First-principles data

Sr2Cu2Zn (space group #12), Li-on-Cu substitution, 1 in 14 | SOGGA (remark: doubtful: it includes the strain energy of another functional's geometry) | substitution energy E_sub 0.11 eV
Ba3SrNb2O9 (space group #164), Sc-on-Nb substitution, 1 in 4 | HSE06 hybrid DFT | theoretical max. energy gap near E_F 2.030 eV | theoretical energy separation between the highest filled and lowest empty states 1.654 eV | total spin magnetic moment of the cell 2 μB | max. atomic spin moment m_s 0.564 μB
Cs2TlCl5 (space group #107), (100)-oriented surface, 15.4 Å film | HISS+SOC | ionization potential 8.42 eV
CaIrPtSi2 (space group #67) | HSE06 hybrid DFT | electronic density of states near the Fermi level (within about 0.4 eV) 0.292 states/eV per atom